DFT results

amorphous Al$_{2}$O$_{3}$ with 7.2 F atoms/nm², surface Al atom (bonded to F and 3 O; 1.6 Å below the adsorbate-free surface's top heavy atom) beside intact adsorbed H2S, coverage 0.90 × 10¹⁴ cm⁻² / r2SCAN on r2SCAN+rVV10 geometries (remark: one small patch, and a learned potential made the glass; the surface is metastable, as it has a lower form; a bond of the surface opens) / ground-state partial charge on Al from Bader analysis: 2.49 e / Bader charge of Al with the core hole (hole charge included): 2.96 e